Calculated properties

[r²SCAN+rVV10] C16H14FeN6S4 [P-1], (011) surface, ending in S over C, H, HS, H, N, C, C2H, H, N and C4H: outer atoms move out from slab middle (S) = -0.19 Å
[DFT-r2SCAN] Cu2LiP2Y [P-3m1], (01-11) surface, outermost layer half a plane of Li, subsurface Cu: outer atoms move out from slab middle (Li) = -0.04 Å